Calculated properties

Q: What does CCSD(T)//PBE0-D3(BJ) give for the gas-phase reaction YH3 → YH2 + H (remark: not checked against measurements)?
A: The bond dissociation enthalpy at 298 K is 305.0 kJ/mol.

Task: estimate the ωB97M-V//PBE0-D3(BJ) result for the gas-phase reaction Co(CO)2(NO)(CNMe) → Co(CO)2(NO) + CNMe (CNMe: methyl isocyanide) (remark: this method missed its lab check; the functionals disagree widely; spin-contaminated).
Answer: bond dissociation enthalpy at 298 K 133.2 kJ/mol, Gibbs energy of reaction at 298 K and 1 bar 88 kJ/mol, Gibbs energy of reaction at 500 K and 1 bar 55 kJ/mol and Gibbs energy of reaction at 700 K and 1 bar 22 kJ/mol